{"formula": "CrMoO₆", "sg": "P4mm", "xc": "GGA-PBEsol", "remark": "doubtful: it relaxed to a cell whose proportions differ from the given one's by over 8%", "softest optical mode frequency at q = 0 (negative if unstable) [cm⁻¹]": -436.1}
{"formula": "ScInN₂", "sg": "P4/mmm", "case": "[100], [001] shear strain component = +2.25%", "xc": "MACE-MPA-0 (machine-learned potential)", "softest optical mode frequency at q = 0 (negative if unstable) [cm⁻¹]": 145.3}